{"compound": "β-Ga2O3", "space_group": "C2/m", "system": "Si on Ga's site next to Ti on Ga's site, charge +1, spin 1/2, on the Ga site with 4 O at a mean 1.84 Å and the Ga site with 6 O at a mean 2.00 Å, about Cs symmetry", "method": "r²SCAN on HSE06 geometries", "total spin population on the Ga atoms [electrons]": 0.04, "total spin population on the O atoms [electrons]": 0.09, "total spin population on the Si atoms [electrons]": 0.00, "total spin population on the Ti atoms [electrons]": 0.87}
{"compound": "GaN", "system": "(Mg(Ga) + Mg(Ga)) complex, net charge -1, electron spin 1/2, roughly Cs local symmetry", "method": "DD-PBE0 on HSE06 geometries", "total spin population on the Ga atoms [electrons]": -0.02, "total spin population on the Mg atoms [electrons]": 0.03, "total spin population on the N atoms [electrons]": 0.99}
{"compound": "m-ZrO2", "system": "(Ga(Zr) + Sc(Zr)) complex, q = -1, S = 1/2, approximately C1 symmetry", "method": "PBEsol on HSE06 geometries", "remark": "this charge is never the stable one", "total spin population on the Ga atoms [electrons]": -0.01, "total spin population on the O atoms [electrons]": 1.04, "total spin population on the Sc atoms [electrons]": -0.01, "total spin population on the Zr atoms [electrons]": -0.02}
{"compound": "GaP", "system": "(Te(P) + V(P)) complex, q = +1, S = 1/2, approximately C1 symmetry", "method": "r²SCAN on HSE06 geometries", "remark": "this charge is never the stable one", "total spin population on the Ga atoms [electrons]": 0.65, "total spin population on the P atoms [electrons]": 0.34, "total spin population on the Te atoms [electrons]": 0.01}